Simulation summary

## gas-phase reaction Co(Me-amd)3 → Co(Me-amd)2 + Me-amd, Me-amd: N,N'-dimethylacetamidinato
a collision-limit estimate on r2SCAN-D4//PBE0-D3(BJ) results
remark: not checked against measurements; the functionals disagree widely; a ground state's spin is unsure
maximum possible log10 k∞ at 200 °C, k∞ in s⁻¹: -2.4
maximum possible log10 k∞ at 300 °C, k∞ in s⁻¹: 1.9
maximum possible log10 k∞ at 400 °C, k∞ in s⁻¹: 4.9

## N dangling bond with three Ga back bonds close to the interface of Al2O3 on (0001) GaN, 1.1 Å into the GaN from interface 2, the N face, (000-1), of GaN against Al2O3, total charge 0, reaction: N-H → bare N + H on a nearby anion
r2SCAN results
remark: one path at one site in one model; not checked against measurements
forward activation energy: 2.15 eV

## decomposition of surface-bound CH3N(C)CH2CH(CH2)O to surface-bound CH3N(C)CH2CHCH2 and oxygen adatom on Ni(111)
r2SCAN+rVV10//rev-vdW-DF2 results
remark: the same calculation in rev-vdW-DF2 missed its lab check
activation barrier relative to the adsorbed reactant: 0.54 eV

## dicobalt hexacarbonyl tert-butylacetylene adsorbed on amorphous SiO2 with 4.1 Si-CH3 per nm², coverage 0.69 per nm², intact
rev-vdW-DF2//r2SCAN+rVV10 results
remark: not checked against measurements; one small patch, and a learned potential made the glass
adsorption energy, defined as E(adsorbate/surface) − E(surface) − E(free adsorbate): -0.64 eV

## amorphous HfO2 surface with an OH density of 6.7 nm⁻², reaction Hf(NMe2)4 → HfC8H24N4(H)* (in which the surface's O-H bond parts, with what it took from the surface in brackets; Hf(NMe2)4 = tetrakis(dimethylamido)hafnium) at a full inhibitor layer of chlorotrimethylsilane (bound by SiMe3Cl + H* → SiC3H9* + HCl; 2.5 per nm²), less one molecule per cell,, 1.19 nm² slab cell, gas phase at 10 Pa
transition-state theory on rev-vdW-DF2//r2SCAN+rVV10 results
remark: not checked against measurements; one patch of a glass that a learned potential made; with estimated vibrations
log10(k/s⁻¹) from the adsorbed state at 250 °C: 7.4

## the aqueous cleavage of the Sn-O bond of Sn(OH)3-OSn(OH)3 (a cluster model of SnO2) by acid hydrolysis with H3O⁺, no further explicit waters, etchant at 1 mol/L, hydrolysis
PBE0-D3(BJ)/SMD//B3LYP-D4 results
remark: this method missed its lab check; the metal has fewer neighbors than in many solids, so may react far more easily than its film; the metal may hold too few waters; with so few waters the separated reactants lie too high, so the etchant seems too reactive; ωB97M-V's barriers on metals are below measured ones; forms with a further bridge, which can be much lower, were left out
ΔG‡(25 °C, largest rise from reactants or any earlier minimum): 44.6 kJ mol⁻¹
log10 k (Eyring, per bond, k in s⁻¹, 25 °C, 1 M etchant): 5.0

## Sc2Pt (Pnma), r2SCAN-relaxed structure, b < a < c
r2SCAN + SOC results
ballistic conductance per unit area across the (001) plane: 0.266 ×10¹⁵ S/m²
ballistic conductance per unit area across the (100) plane: 0.221 ×10¹⁵ S/m²
ballistic conductance per unit area across the (010) plane: 0.324 ×10¹⁵ S/m²
ballistic conductance per unit area across the (110) plane: 0.301 ×10¹⁵ S/m²
ballistic conductance per unit area across the (101) plane: 0.247 ×10¹⁵ S/m²
ballistic conductance per unit area across the (011) plane: 0.312 ×10¹⁵ S/m²

## Cu3Au-type VIr3
r2SCAN results
remark: not checked against measurements
λ_ep: 0.289
transport e-ph coupling strength λ_tr: 0.308
logarithmic average phonon frequency ω_log: 18.8 meV

## hR6-CaSi2, no grain boundaries, completely diffuse surface scattering, orientation average
RPBE + a Boltzmann size-effect model results
remark: not checked against measurements; its bulk resistivity comes from a calculation that missed its lab check
295 K resistivity of a square nanowire, 5 nm × 5 nm cross-section: 137 uOhm cm
295 K resistivity of a square nanowire, 10 nm × 10 nm cross-section: 83.2 uOhm cm
295 K resistivity of a square nanowire, 20 nm × 20 nm cross-section: 55.7 uOhm cm
295 K resistivity of a square nanowire, 50 nm × 50 nm cross-section: 39.3 uOhm cm

## amorphous-phase Ta3N5, reaction Ta-N + HF → Ta-F + H-N of one molecule with one Ta-N bond, at a typical 2.07 Å bond making Ta–N–Ta angles of 103° and 121°, target Ta bonded to 5 N, leaving N to 3 Ta
rev-vdW-DF2 on r2SCAN+rVV10 geometries results
remark: the same calculation in r2SCAN+rVV10 missed its lab check on reaction energies; a learned potential made the glass; other bonds change too; the search is unsure in glasses with a metal; the molecule splits at another bond first; the attacked bond doesn't fully break
E(product) − E(empty glass) − E(free molecule): -0.52 eV

## the fourth intermediate in the aqueous cleavage of the Si-N bond of Si(NH2)2F-NHSiH3 (a cluster model of silicon nitride) by acid hydrolysis with H3O⁺, 6 further explicit waters, etchant at 1 mol/L, associative path; at this point: adduct
B3LYP-D4/C-PCM results
Si–N distance to the leaving group: 1.768 Å

## cleavage of the Zr–O bond by H2SO4 in water for the Zr(OH)3-OZr(OH)3 cluster model of ZrO2, etchant conc. 1 M, its parts pre-associated, 3 added explicit waters, alternate to the lowest path located, metal takes up the entering group first
LC-ωPBE-D3(BJ)/SMD//B3LYP-D4 results
remark: this method missed its lab check; the metal has fewer neighbors than in many solids, so may react far more easily than its film; the metal may hold too few waters; ωB97M-V's barriers on metals are below measured ones; forms with a further bridge, which can be much lower, were left out
ΔG‡(25 °C, largest rise from reactants or any earlier minimum): 55.1 kJ mol⁻¹

## bare Si(100), with buckled dimers (p(2×2)), C atom (bonded to 3 H and C; one of 4 alike) of intact adsorbed SiH3(NiPr2), coverage 0.85 per nm²
r2SCAN on r2SCAN+rVV10 geometries results
remark: at best metastable, as a reacted form is lower
Bader atomic charge q(C) in the electronic ground state: -0.04 e
Bader charge of C with the core hole (hole charge included): -1.15 e
adsorbate's uptake of Bader electrons in response to core ionisation (overstates the charge transfer): 0.15
highest minus lowest initial-state C 1s core-level shift (CLS) among like atoms: 0.18 eV

## the gas-phase dissociation GeH2I2 → GeHI2 + H
B2GP-PLYP-D3(BJ)//ωB97X-D3(BJ) results
remark: not checked against measurements
dissociation energy at 0 K: 3.14 eV

## β-Ga2O3 (C2/m) with W on 2.5% of the Ga sites (9.5×10²⁰ cm⁻³), periodic array of neutral dopants, site beside 6 O, at the undoped r2SCAN lattice, no spin-orbit coupling
LAK on r2SCAN geometries results
remark: the same calculation in HSE06 missed its lab check; dopant states pin the Fermi level, so the carrier count is an estimate
m_opt,a of the pristine host under rigid-band electron doping to the same carrier concentration: 0.293 m₀
optical effective mass along b of the undoped host in the rigid-band approximation at the same electron concentration: 0.293 m₀
optical effective mass perpendicular to the ab plane of the undoped host in the rigid-band approximation at the same electron concentration: 0.285 m₀

## CHCH2OH/Ir(111) adsorption system
optB88-vdW//rev-vdW-DF2 results
remark: the same calculation in rev-vdW-DF2 missed its lab check
E_f [CH4(g)/H2O(g)/H2(g) reference]: 1.56 eV